At the GGA-PBE level, CuAg3O2 [R-3m] shows an atomic volume of 17.2 Å³/atom.

At the LDA level, PdPtGe2 [Pmc21] shows an atomic volume of 15.9 Å³/atom.

According to SevenNet-0 (machine-learned potential), ScCoTe [F-43m] has an atomic volume of 18.6 Å³/atom.

According to r2SCAN+D3(BJ), monoclinic Sb₄Se₃Te₃ [Cm] has an atomic volume of 29.9 Å³/atom.

According to GGA-PBEsol, orthorhombic Ga₂AlInSb₄ [Pmm2] has an atomic volume of 30.6 Å³/atom.

According to PET-MAD-S 1.6 (machine-learned potential), AlGa3P4 [P-43m] has an atomic volume of 20.3 Å³/atom.

At the PET-MAD-S 1.6 (machine-learned potential) level, HgZnTe2 [P3m1] shows an atomic volume of 31.9 Å³/atom.

At the GGA-PBEsol level, orthorhombic SnCaRb₂Cl₅Br [Amm2] shows an atomic volume of 32.9 Å³/atom.

At the MEAM (force field) level, FeCo4 [C2/m] shows an atomic volume of 11.3 Å³/atom.

According to GGA-PBE, rhombohedral AlFeBi₂O₆ [R3] has an atomic volume of 12.3 Å³/atom.

At the GGA-PBEsol level, rhombohedral TaHfSi₂ [R3̄m] shows an atomic volume of 17.6 Å³/atom.

According to PBE+D3(BJ), monoclinic MoW₂S₅Te [Cm] has an atomic volume of 18.6 Å³/atom.